When the loss of one Si atom from Si(NSi$_2$H$_6$) to give NSi$_2$H$_6$ in the gas phase is calculated with B2GP-PLYP-D3(BJ)//ωB97X-D3(BJ) (remark: not checked against measurements), the 0 K bond dissociation energy is 4.58 eV.
We ran r2SCAN with HSE06 band edges on Li on Mg's site in rutile MgF2 (space group P42/mnm) (remark: a further charge may be stable; this method missed its lab check) and found that its upper limit of the stable charge-state range is 0.00 e and its lowest stable net charge is -1 e.